- F on O's site in amorphous InGaZnO4 (cooled at 3 K/ps), at an O site originally bonded to Ga at 1.85 Å, Zn at 1.97 Å, Zn at 2.14 Å, In at 2.21 Å: DFT (r2SCAN) (remark: a learned potential made the glass; not checked against measurements; one site in one model) reaction energy ΔE for V_O (charge 0) + ½F2 → filled site (charge +1) with EF at the conduction band minimum (negative if favourable) -4.71 eV, reaction energy ΔE for V_O (charge +2) + ½F2 → filled site (charge +1) with EF at the conduction band minimum (negative if favourable) -4.64 eV